Computed values

r²SCAN+rVV10 predicts that I2Lu2Pt in R-3m, rhombohedral has an energy of formation of -1.35 eV per atom. r2SCAN predicts that P16Th12Y3 in Im-3m, cubic has a net moment of 0.00 μB per atom. r2SCAN predicts that ordered Zr0.5Ti0.5O2 in P2/c, monoclinic has a net moment of 0.00 μB per atom. r²SCAN+rVV10 predicts that CsCrF6 in R-3 (remark: the magnetic order is undecided) has a net moment of 0.12 μB per atom. r2SCAN gives LiNaS2Zn in P3m1, trigonal a density of 2.91 g/cm³, an energy above competing phases of -14 meV/atom and a cohesive energy of 3.26 eV/atom. As measured, LiNaS2Zn (P-3m1) has a density of 2.885 g/cm³ (calculated from X-ray cell). r²SCAN+rVV10 predicts that ordered In0.5Ga0.5S in R3m, rhombohedral has a density-of-states mass of the electrons of 0.20 mₑ, an electron mass in the lightest direction of 0.20 mₑ, an electron mass in the heaviest direction of 0.22 mₑ, an electrons' distance to the next band at their edge of 1.90 eV, a density-of-states mass of the holes of 1.06 mₑ and a hole mass in the lightest direction of 0.18 mₑ. r²SCAN+U predicts that Li2O3Ti in C2/c, monoclinic has an energy of formation of -2.87 eV per atom. As measured, Li2O3Ti (A) has a formation enthalpy of -1670.7 kJ/mol (298 K). r2SCAN gives AuCaSb in P63mc, hexagonal a density of 7.90 g/cm³, a cohesive energy of 3.61 eV/atom and a states at Fermi level of 0.024 per eV per atom. r2SCAN gives BaLi8Pd in Fm-3m, cubic a calculated band gap of 0.00 eV. r2SCAN gives CoCuBe2 in P4/mmm a lowest plasma frequency of any direction of 4.85 eV, a highest plasma frequency of any direction of 6.20 eV, a root-mean-square Fermi velocity of 5.58 10⁵ m/s, a resistivity times mean free path of 9.2 10⁻¹⁶ Ω m², a resistivity times mean free path, along the best axis of 8.0 10⁻¹⁶ Ω m² and a resistivity times mean free path, along the worst axis of 13.2 10⁻¹⁶ Ω m². r2SCAN predicts that Os4P12Th in Im-3, cubic has a bulk modulus of 191 GPa. r2SCAN predicts that GeLi2Ni2Si in P4mm, tetragonal has a density of 4.35 g/cm³, an energy above competing phases of 98 meV/atom, a cohesive energy of 3.85 eV/atom and a states at Fermi level of 0.38 per eV per atom.